Computed values

Compound  Symmetry  Functional  Lattice mismatch strain with Ni(111) for the best simple match that retains symmetry [%]
LiSrFeAs2  P3m1  r²SCAN  1.1
Fe2LaO6  P-31m, No. 162  r²SCAN  0.3
LaCoMnO6  P312  r²SCAN  0.3